compound	space group	functional	result
orthorhombic B2Co2In	Cmmm	rVV10	DOS within ~0.4 eV of E_F 0.524 states/eV per atom
orthorhombic PtSSi	Pca21	r2SCAN	E_form -0.8 eV atom⁻¹
tetragonal Sb4Sc7Zr	I-42m	HSE06	atomic volume 23 A^3/atom
tetragonal MoNTi	P4/mmm	PBEsol	Debye temperature from elastic constants 547.7 K